Compound, Symmetry, Case, Theory, Remark, Result, expt.
Lu6MoO12, R-3, on the lattice of Sc6MoO12, GGA-PBEsol, -, Voigt–Reuss–Hill shear modulus 87.33 GPa; Hill Young's modulus EH 235.8 GPa; elastic modulus C11 388.6 GPa; elastic modulus C12 243.9 GPa; elastic modulus C13 174.3 GPa, -
BeCu2SiS4, Aem2, -, PET-OMAD-S (machine-learned potential), -, "Voigt–Reuss–Hill shear modulus 42.04 GPa; Hill Young's modulus EH 109.5 GPa; max. Γ phonon freq. (computed cell) 572.4 cm⁻¹; configurational energy (I-42m ordering taken as zero) -14.89 meV/atom; Voigt-Reuss-Hill Poisson ratio ν_VRH 0.302; speed of sound (longitudinal, polycrystalline) 6.304 km/s", -
K2CrSe2, "Ibam, No. 72", -, PET-OMat-S (machine-learned potential), not the ground state, "Voigt–Reuss–Hill shear modulus 6.74 GPa; Hill Young's modulus EH 18.35 GPa; Voigt-Reuss-Hill Poisson ratio ν_VRH 0.361; speed of sound (longitudinal, polycrystalline) 3.171 km/s; S-wave velocity of the polycrystalline material 1.479 km/s; Debye characteristic temperature from elastic data 157.7 K", -
MgTiN2, "I-42d, No. 122", -, r²SCAN, -, Voigt–Reuss–Hill shear modulus 65.06 GPa; Hill Young's modulus EH 170.9 GPa; elastic modulus C11 212.3 GPa; elastic modulus C12 115.8 GPa; elastic modulus C13 131.1 GPa, -
CsErSe2, "R-3m, No. 166", -, MACE-MPA-0 (machine-learned potential), -, Voigt–Reuss–Hill shear modulus 22.74 GPa; Hill Young's modulus EH 55.95 GPa; elastic modulus C11 67.73 GPa; elastic modulus C12 17.87 GPa; elastic modulus C13 18.05 GPa; elastic modulus C33 67.45 GPa, -
ScSeF, "C2/m, No. 12", fixed InSeF cell, SevenNet-0+D3(BJ) (machine-learned potential), -, Voigt–Reuss–Hill shear modulus 14.12 GPa; Hill Young's modulus EH 36.73 GPa; Voigt-Reuss-Hill Poisson ratio ν_VRH 0.301, -
ordered In0.75Ga0.25As0.75Sb0.25, "Amm2, No. 38", fixed In3GaP3Sb cell, r²SCAN, -, "Voigt–Reuss–Hill shear modulus 30.11 GPa; Hill Young's modulus EH 80.20 GPa; Voigt-Reuss-Hill Poisson ratio ν_VRH 0.332; speed of sound (longitudinal, polycrystalline) 4.475 km/s; S-wave velocity of the polycrystalline material 2.246 km/s", -
ScHfAl4, "F-43m, No. 216", -, PET-OMAD-S (machine-learned potential), -, Voigt–Reuss–Hill shear modulus 74.70 GPa; Hill Young's modulus EH 178.9 GPa; elastic modulus C11 207.7 GPa; elastic modulus C12 43.84 GPa; elastic modulus C44 70.22 GPa; Voigt-Reuss-Hill Poisson ratio ν_VRH 0.197, -
SrTlO6I, "P312, No. 149", -, GGA-PBEsol, -, Voigt–Reuss–Hill shear modulus 33.90 GPa; Hill Young's modulus EH 89.36 GPa; elastic modulus C11 169.5 GPa; elastic modulus C12 100.3 GPa; elastic modulus C13 47.34 GPa; elastic modulus C33 84.24 GPa, -
Fe7Ni2, "P-3m1, No. 164", -, PET-OMat-S (machine-learned potential), -, Voigt–Reuss–Hill shear modulus 65.23 GPa; Hill Young's modulus EH 172.1 GPa; elastic modulus C11 279.1 GPa; elastic modulus C12 114.2 GPa; elastic modulus C13 85.64 GPa; elastic modulus C33 297.6 GPa, -
CaTl2I4, "C2/m, No. 12", -, PET-MAD-S 1.6 (machine-learned potential), -, "Voigt–Reuss–Hill shear modulus 7.12 GPa; Hill Young's modulus EH 17.44 GPa; Voigt-Reuss-Hill Poisson ratio ν_VRH 0.225; speed of sound (longitudinal, polycrystalline) 1.931 km/s; S-wave velocity of the polycrystalline material 1.151 km/s; Debye characteristic temperature from elastic data 109.0 K", -
TiPd2O6, P-31m, -, GGA-PBEsol, -, Voigt–Reuss–Hill shear modulus 105.8 GPa; Hill Young's modulus EH 274.2 GPa; elastic modulus C11 394.9 GPa; elastic modulus C12 174.1 GPa; elastic modulus C13 176.4 GPa, -
RuNi3Co3Al, "R3m, No. 160", -, SevenNet-0 (machine-learned potential), -, Voigt–Reuss–Hill shear modulus 36.66 GPa; Hill Young's modulus EH 102.7 GPa; elastic modulus C11 293.6 GPa; elastic modulus C12 137.2 GPa; elastic modulus C13 90.30 GPa; elastic modulus C33 340.1 GPa, -
V4Cd5O12, C2/c, -, MACE-MPA-0 (machine-learned potential), -, "Voigt–Reuss–Hill shear modulus 42.02 GPa; Hill Young's modulus EH 114.2 GPa; Voigt-Reuss-Hill Poisson ratio ν_VRH 0.359; speed of sound (longitudinal, polycrystalline) 5.749 km/s; S-wave velocity of the polycrystalline material 2.695 km/s; Debye characteristic temperature from elastic data 383.2 K", -
Y6O3N2, "C2/m, No. 12", -, SevenNet-l3i5 (machine-learned potential), -, "Voigt–Reuss–Hill shear modulus 60.45 GPa; Hill Young's modulus EH 157.5 GPa; Voigt-Reuss-Hill Poisson ratio ν_VRH 0.303; speed of sound (longitudinal, polycrystalline) 6.096 km/s; S-wave velocity of the polycrystalline material 3.242 km/s; Debye characteristic temperature from elastic data 428.0 K", -
ZrFeCo4, "F-43m, No. 216", -, SevenNet-0 (machine-learned potential), -, Voigt–Reuss–Hill shear modulus 48.15 GPa; Hill Young's modulus EH 133.6 GPa; elastic modulus C11 248.8 GPa; elastic modulus C12 172.3 GPa; elastic modulus C44 56.15 GPa; Voigt-Reuss-Hill Poisson ratio ν_VRH 0.387, -
Pd6Au5Ag, P2/m, -, MACE-MPA-0 (machine-learned potential), -, "Voigt–Reuss–Hill shear modulus 37.90 GPa; Hill Young's modulus EH 103.8 GPa; Voigt-Reuss-Hill Poisson ratio ν_VRH 0.370; speed of sound (longitudinal, polycrystalline) 3.583 km/s; S-wave velocity of the polycrystalline material 1.628 km/s; Debye characteristic temperature from elastic data 213.5 K", -
Ga4C3, "R-3m, No. 166", fixed Al4C3 cell, SevenNet-0 (machine-learned potential), -, Voigt–Reuss–Hill shear modulus 59.07 GPa; Hill Young's modulus EH 158.6 GPa; elastic modulus C11 288.0 GPa; elastic modulus C12 168.4 GPa; elastic modulus C13 94.39 GPa; elastic modulus C33 242.3 GPa, -
C14H8Se2, "P21/c, No. 14", -, PET-OMAD-S+D3(BJ) (machine-learned potential), -, Voigt–Reuss–Hill shear modulus 5.93 GPa; Hill Young's modulus EH 15.24 GPa; Voigt-Reuss-Hill Poisson ratio ν_VRH 0.285, -
P2Se3, "P-3m1, No. 164", -, r2SCAN+D3(BJ), -, Voigt–Reuss–Hill shear modulus 24.34 GPa; Hill Young's modulus EH 61.57 GPa; elastic modulus C11 135.4 GPa; elastic modulus C12 35.44 GPa; elastic modulus C13 14.28 GPa, -
Rh4NiPtZn6, "I4/mmm, No. 139", -, MACE-MPA-0 (machine-learned potential), -, Voigt–Reuss–Hill shear modulus 62.17 GPa; Hill Young's modulus EH 164.8 GPa; elastic modulus C11 266.6 GPa; elastic modulus C12 68.30 GPa; elastic modulus C13 132.1 GPa; elastic modulus C33 214.0 GPa, -
Cs4TiVF10, "C2/m, No. 12", -, MACE-MPA-0 (machine-learned potential), -, "Voigt–Reuss–Hill shear modulus 7.58 GPa; Hill Young's modulus EH 20.77 GPa; Voigt-Reuss-Hill Poisson ratio ν_VRH 0.369; speed of sound (longitudinal, polycrystalline) 3.067 km/s; S-wave velocity of the polycrystalline material 1.397 km/s; Debye characteristic temperature from elastic data 167.6 K", -
ordered Hg0.5Cd0.5Te, "P-4m2, No. 115", -, MACE-MPA-0 (machine-learned potential), -, Voigt–Reuss–Hill shear modulus 13.11 GPa; Hill Young's modulus EH 34.98 GPa; elastic modulus C11 57.33 GPa; elastic modulus C12 18.17 GPa; elastic modulus C13 29.98 GPa; elastic modulus C33 44.70 GPa, -
Nb2VCr2N5, "R3m, No. 160", -, MACE-MPA-0 (machine-learned potential), -, Voigt–Reuss–Hill shear modulus 89.80 GPa; Hill Young's modulus EH 241.0 GPa; elastic modulus C11 371.2 GPa; elastic modulus C12 195.2 GPa; elastic modulus C13 197.1 GPa; elastic modulus C33 364.1 GPa, -
Ti3Te4, "R-3, No. 148", -, r²SCAN, -, Voigt–Reuss–Hill shear modulus 8.52 GPa; Hill Young's modulus EH 23.45 GPa; elastic modulus C11 50.17 GPa; elastic modulus C12 17.92 GPa; elastic modulus C13 26.03 GPa; elastic modulus C33 44.98 GPa, -
MoPdTe4, "P21/c, No. 14", -, SevenNet-0 (machine-learned potential), -, "Voigt–Reuss–Hill shear modulus 17.50 GPa; Hill Young's modulus EH 48.23 GPa; Voigt-Reuss-Hill Poisson ratio ν_VRH 0.378; speed of sound (longitudinal, polycrystalline) 3.354 km/s; S-wave velocity of the polycrystalline material 1.486 km/s; Debye characteristic temperature from elastic data 171.0 K", -
MnFe3PtCo, "Pmm2, No. 25", -, GGA-PBEsol, doubtful, "Voigt–Reuss–Hill shear modulus 109.4 GPa; Hill Young's modulus EH 276.9 GPa; Voigt-Reuss-Hill Poisson ratio ν_VRH 0.265; speed of sound (longitudinal, polycrystalline) 5.483 km/s; S-wave velocity of the polycrystalline material 3.099 km/s; Debye characteristic temperature from elastic data 453.6 K", -
CdZn3Se3Te, Ima2, -, Stillinger-Weber (force field), -, "Voigt–Reuss–Hill shear modulus 30.63 GPa; Hill Young's modulus EH 79.68 GPa; max. Γ phonon freq. (computed cell) 314.8 cm⁻¹; configurational energy (R3m ordering taken as zero) 3.515 meV/atom; Voigt-Reuss-Hill Poisson ratio ν_VRH 0.300; speed of sound (longitudinal, polycrystalline) 4.419 km/s", -
TiC, P-6m2, on the lattice of WC, MACE-MPA-0 (machine-learned potential), -, Voigt–Reuss–Hill shear modulus 54.18 GPa; Hill Young's modulus EH 152.7 GPa; elastic modulus C11 376.1 GPa; elastic modulus C12 265.6 GPa; elastic modulus C13 180.8 GPa; elastic modulus C33 526.1 GPa, "unstrained TiC (Fm-3m): shear modulus 184 GPa; unstrained TiC (cubic, Fm-3m): Young's modulus 460 GPa"
W8Al, "Immm, No. 71", -, SevenNet-0 (machine-learned potential), -, "Voigt–Reuss–Hill shear modulus 27.39 GPa; Hill Young's modulus EH 79.63 GPa; Voigt-Reuss-Hill Poisson ratio ν_VRH 0.454; speed of sound (longitudinal, polycrystalline) 4.340 km/s; S-wave velocity of the polycrystalline material 1.263 km/s; Debye characteristic temperature from elastic data 169.8 K", -
Zr4Ni7Ge6, "Im-3m, No. 229", -, PET-OMat-S (machine-learned potential), -, Voigt–Reuss–Hill shear modulus 60.54 GPa; Hill Young's modulus EH 160.5 GPa; elastic modulus C11 225.0 GPa; elastic modulus C12 117.8 GPa; elastic modulus C44 65.65 GPa; Voigt-Reuss-Hill Poisson ratio ν_VRH 0.326, -
Ti3Cu4SiGe, "P-62c, No. 190", -, PET-OMAD-S (machine-learned potential), -, "Voigt–Reuss–Hill shear modulus 71.56 GPa; Hill Young's modulus EH 184.1 GPa; max. Γ phonon freq. (computed cell) 377.6 cm⁻¹; configurational energy (P-6 ordering taken as zero) 1.362 meV/atom; Voigt-Reuss-Hill Poisson ratio ν_VRH 0.287; speed of sound (longitudinal, polycrystalline) 5.931 km/s", -